When Al(CH3)2F adsorbed on Al/Ni-terminated NiAl(110) is calculated with rev-vdW-DF2 (remark: this method missed its lab check on binding energies), the harmonic free energy of adsorption at 10 Pa (200 °C) is 0.05 eV, the harmonic free energy of adsorption at 10 Pa (300 °C) is 0.32 eV and the harmonic free energy of adsorption at 10 Pa (400 °C) is 0.59 eV.
When CH3Br* on Mo(321) is calculated with RPBE//rev-vdW-DF2 (remark: the same calculation in rev-vdW-DF2 missed its lab check on binding energies), the harmonic free energy of adsorption at 10 Pa (200 °C) is 0.68 eV, the harmonic free energy of adsorption at 10 Pa (300 °C) is 0.89 eV and the harmonic free energy of adsorption at 10 Pa (400 °C) is 1.11 eV.
We ran optB88-vdW//rev-vdW-DF2 on CO* on Rh(211) (remark: the same calculation in rev-vdW-DF2 missed its lab check on binding energies) and found that its harmonic free energy of adsorption at 10 Pa (200 °C) is -0.96 eV, its harmonic free energy of adsorption at 10 Pa (300 °C) is -0.73 eV and its harmonic free energy of adsorption at 10 Pa (400 °C) is -0.50 eV.
We ran rev-vdW-DF2 on CH2CHCHCH2* on Ir(111) (remark: this method missed its lab check on binding energies) and found that its harmonic free energy of adsorption at 10 Pa (200 °C) is -0.98 eV, its harmonic free energy of adsorption at 10 Pa (300 °C) is -0.68 eV and its harmonic free energy of adsorption at 10 Pa (400 °C) is -0.39 eV.